Calculated properties

SrHgAsBr [Pmm2] was studied in DFT-PBE, where its K_0 equals 19 GPa.